Crystal	System	Method	Remark	Charge-state transition level (1-/1+) under the CBM [eV]	(+1/-1) charge transition level below the conduction band minimum, after any downhill hop in each charge state [eV]
an O vacancy holding one H in amorphous InGaZnO4 of low density (4.75 g/cm³)	mean over sites	HSE06	a learned potential made the glass; not checked against measurements; the RPA puts such levels lower in energy; some of its traps are shallow in r2SCAN, and may ionise in a larger cell	-0.32	-0.47